DFT results

barium strontium hafnium oxide (BaSr3Hf4O12) in Amm2, #38 by r²SCAN -> electron band mass 0.59 m_e